DD-PBE0 on HSE06 geometries gives Li incorporated on the Zn sublattice neighboring Na incorporated on the Zn sublattice in wurtzite ZnO [#186] (charge -1, spin 1/2, about C1 symmetry, nucleus: Zn with 4 O at 1.94 to 2.01 Å, 2.01 Å from the atom with the most spin) (remark: the isotropic part lacks core polarization) a ⁶⁷Zn isotropic hyperfine interaction A_iso of -17.7 MHz and a ⁶⁷Zn dipolar hyperfine coupling T (A∥ = a_iso + 2T) of 2.11 MHz. DD-PBE0 on HSE06 geometries predicts that Li incorporated on the Al sublattice neighboring Zn incorporated on the Al sublattice in wurtzite AlN (charge 0, spin 3/2, about Cs symmetry, nucleus: Zn with 4 N at 1.98 to 2.04 Å, part of the defect, 3.78 Å from the atom with the most spin) (remark: the isotropic part lacks core polarization) has a ⁶⁷Zn isotropic hyperfine interaction A_iso of -11.1 MHz and a ⁶⁷Zn dipolar hyperfine coupling T (A∥ = a_iso + 2T) of 2.28 MHz.